First-principles data

Compound & Symmetry & Case & Method & Remark & Result \\
\hline
FeCoAl2 & I4/mmm & - & r2SCAN+rVV10 & - & density of states within about 0.4 eV of the Fermi level 0.882 states/eV per atom; energy relative to the P4/mmm order with 33% unlike pairs -0.188 meV/atom \\
Al1 Co3 Ga2 & I4/mmm & - & DFT-PBEsol & - & density of states within about 0.4 eV of the Fermi level 0.585 states/eV per atom \\
Ir7 Si6 Y4 & Im$\bar{3}$m & - & r2SCAN+SOC & - & density of states within about 0.4 eV of the Fermi level 0.383 states/eV per atom \\
Al7 Ba2 Cd1 Ir2 & P2/m & - & DFT-HSE06 & - & density of states within about 0.4 eV of the Fermi level 0.353 states/eV per atom \\
ordered NbS$_{0.25}$Se$_{1.5}$Te$_{0.25}$ & Cm & - & TASK & - & density of states within about 0.4 eV of the Fermi level 0.577 states/eV per atom \\
As5 Ga1 In5 N1 & Cm & 2 GPa & DFT (LDA) & - & density of states within about 0.4 eV of the Fermi level 0.118 states/eV per atom \\
Mo6 Nb1 Ta5 & Immm & - & BEEF-vdW & - & density of states within about 0.4 eV of the Fermi level 0.761 states/eV per atom \\
Ge2 Pd1 & Cmce & under uniaxial strain of +4.5% in the [001] direction & r2SCAN+SOC & - & density of states within about 0.4 eV of the Fermi level 0.353 states/eV per atom \\
Ag1 Au3 Pd4 V4 & C2 & - & DFT-r2SCAN & - & density of states within about 0.4 eV of the Fermi level 0.842 states/eV per atom; spin polarisation near the Fermi level 42.16 %; largest spin moment on one atom 1.724 μB \\
C3 Ge1 Nb4 & P6$_{3}$/mmc & - & TM & - & density of states within about 0.4 eV of the Fermi level 0.421 states/eV per atom \\
ordered Pd$_{4}$Ga$_{3}$Sn$_{0.5}$Ge$_{0.5}$ & R3 & -0.5% (0001) biaxial strain & DFT-PBEsol & - & density of states within about 0.4 eV of the Fermi level 0.215 states/eV per atom; energy relative to the unstrained cell 0.587 meV/atom; mean in-plane stress, positive in tension -1.068 GPa \\
Al1 Au1 Sc1 & P$\bar{6}$2c & - & DFT (LDA) & - & density of states within about 0.4 eV of the Fermi level 0.462 states/eV per atom \\
B2 O1 Ti3 & Immm & - & r2SCAN-L & - & density of states within about 0.4 eV of the Fermi level 0.245 states/eV per atom \\
C10Br22 & P-1 & -0.8% biaxial strain in the (100) plane & DFT-r2SCAN & - & density of states within about 0.4 eV of the Fermi level 0.161 states/eV per atom \\
CoRu5Sn6 & C2/m & +2.4% biaxial strain in the (001) plane, other dimensions held & DFT-PBEsol & - & density of states within about 0.4 eV of the Fermi level 1.115 states/eV per atom; spin polarisation near the Fermi level -27.17 %; largest spin moment on one atom 1.278 μB; energy relative to the unstrained cell 20.98 meV/atom; mean in-plane stress, positive in tension 6.845 GPa \\
Co3 Ir1 Si8 & Cmmm & - & LAK & - & density of states within about 0.4 eV of the Fermi level 0.310 states/eV per atom \\
Co2 Ge1 Mo1 Si2 Ti3 & Amm2 & - & DFT-HSE06 & - & density of states within about 0.4 eV of the Fermi level 0.376 states/eV per atom \\
Co1 Nb1 & Pnma & - & DFT-r2SCAN & - & density of states within about 0.4 eV of the Fermi level 1.004 states/eV per atom; energy relative to the Pmma structure -2.39 meV/atom \\
P6 Re3 Sb2 W1 & Cm & - & DFT-r2SCAN & - & density of states within about 0.4 eV of the Fermi level 0.299 states/eV per atom \\
BaSrGa6AlIn & Imm2 & - & DFT-PBEsol & doubtful & density of states within about 0.4 eV of the Fermi level 0.303 states/eV per atom \\
ordered Zr$_{0.5}$Ti$_{0.5}$Si & Pmm2 & 6 GPa & DFT-PBEsol & - & density of states within about 0.4 eV of the Fermi level 0.535 states/eV per atom \\
RuIrO4 & Pmn21 & -1.2% biaxial strain in the (001) plane & DFT (LDA) & doubtful: the average over energy may be far from the value at the Fermi level itself, and can even change the other way & density of states within about 0.4 eV of the Fermi level 0.561 states/eV per atom \\
ordered GdNi$_{4}$Sn$_{0.5}$Ge$_{0.5}$ & Immm & - & DFT-r2SCAN & - & density of states within about 0.4 eV of the Fermi level 0.694 states/eV per atom; spin polarisation near the Fermi level 5.56 %; largest spin moment on one atom 7.082 μB \\
MgNi2Ga & P42/mmc & - & optB86b-vdW & - & density of states within about 0.4 eV of the Fermi level 0.528 states/eV per atom \\
Y3Ga3Zn2N2 & R-3m & - & DFT-r2SCAN & - & density of states within about 0.4 eV of the Fermi level 0.350 states/eV per atom \\
Cl6 Fe1 Mg1 & R$\bar{3}$ & antiferromagnetic order between adjacent (10$\bar{1}$1) planes & DFT-r2SCAN & - & density of states within about 0.4 eV of the Fermi level 0.388 states/eV per atom; largest spin moment on one atom 3.352 μB \\
Co3 Fe12 Ni1 & Pm$\bar{3}$m & - & DFT (LDA) & - & density of states within about 0.4 eV of the Fermi level 0.857 states/eV per atom; spin polarisation near the Fermi level -18.70 %; largest spin moment on one atom 2.590 μB \\
In2 Sb1 Te3 & P$\bar{3}$m1 & - & vdW-DF2 & - & density of states within about 0.4 eV of the Fermi level 0.298 states/eV per atom \\
trigonal W$_{2}$V$_{2}$STe$_{7}$ & P3m1, No. 156 & - & DFT (LDA) & - & density of states within about 0.4 eV of the Fermi level 0.455 states/eV per atom; spin polarisation near the Fermi level -10.58 %; largest spin moment on one atom 0.947 μB \\
ordered Ge$_{2.5}$Si$_{1.5}$C$_{3}$ & Cm & -2% (001) biaxial strain & DFT (LDA) & - & density of states within about 0.4 eV of the Fermi level 0.099 states/eV per atom \\
CSi5 & P3m1 & - & LAK & - & density of states within about 0.4 eV of the Fermi level 0.055 states/eV per atom \\
Mo1 Nb2 Re1 Se8 & P3m1 & -1% (0001) biaxial strain & GFN1-xTB (tight binding) & doubtful: it relaxed to a cell whose proportions differ from the given one's by over 8% & density of states within about 0.4 eV of the Fermi level 0.745 states/eV per atom; energy relative to the unstrained cell 1.277 meV/atom; mean in-plane stress, positive in tension -1.167 GPa \\